DFT results

## FeMn$_{3}$Ti$_{2}$ (R$\bar{3}$m)
DFT (PBEsol) results
heat of formation: -0.3 eV atom⁻¹

## Pb4Se3Te (Cmmm)
MACE-MPA-0 (machine-learned potential) results
heat of formation: -0.5 eV atom⁻¹